Calculated properties

Formula  Symmetry  Case  Method  Result
IrSbS  Pmn21  (100) surface, 9.6 Å film  revPBE  surface energy σ 1.3 J m-2
TaNbAl6  C2/m  neutral Al vacancy (next to 8 Al, 2 Nb and 2 Ta), 24-atom cell, from the pure elements  DFT-PBEsol  defect formation energy 2.4 eV